Simulation summary

NaGaSeTe (R3m) by PET-OMat-S (machine-learned potential) (remark: doubtful: it includes the strain energy of another functional's geometry) => formation energy -0.19 eV atom⁻¹
wurtzite SiGe, -1.6% biaxial strain parallel to (0001) by GFN1-xTB (tight binding) => volume 22.6 Å^3/atom